HISS run on Hf2=O• dangling bond near the a-HfO2/1L WSe2 interface, 1.2 Å into the amorphous HfO2 from interface 2, total charge 0, reaction: O-H + H′2 → O-H′ + HH′ (remark: one path at one site in one model; an end point may not be fully relaxed; more than one step, with one saddle converged; not checked against measurements) finished: energy of the activated complex (ref. charge-neutral passivated site alone and free H2) = 1.52 eV
HISS run on near-interface Ge dangling bond (back bonds: 2 Ge, 1 O) in HfO2 on Ge(001), 0.4 Å into the Ge from interface 2, the lower (001) face of Ge against HfO2, total charge 0, reaction: Ge-H + H′2 → Ge-H′ + HH′ (remark: one path at one site in one model; an end point may not be fully relaxed; more than one step, with one saddle converged; not checked against measurements) finished: energy of the activated complex (ref. charge-neutral passivated site alone and free H2) = 1.25 eV